orthorhombic CoIBr (space group I2_12_12_1) / r2SCAN+rVV10 / shear modulus 8 GPa / Young's modulus 21 GPa
tetragonal Sr4ON2 (space group P4_122) / DFT-r2SCAN / volume 22 Å³/atom
orthorhombic IrNi2Cr (space group Pnma) / DFT-r2SCAN / volume 12 Å³/atom
trigonal ZnFe8Nb3 (space group P3m1) / DFT-r2SCAN / formation energy 0.0 eV/atom
orthorhombic Pd2MnMg (space group Pmma) / DFT-r2SCAN / formation energy -0.5 eV/atom
orthorhombic FeMn4Ge (space group Cmmm) / DFT-r2SCAN / volume 13 Å³/atom
orthorhombic Al4In2Mn3Te7Se5 (space group Pmm2) / r2SCAN+rVV10 / formation energy -0.7 eV/atom
tetragonal Fe2Cu2Ca2Sr2O9 (space group P4/mmm) / r2SCAN+U / density 5.05 g/cm³ / energy above competing phases 18 meV/atom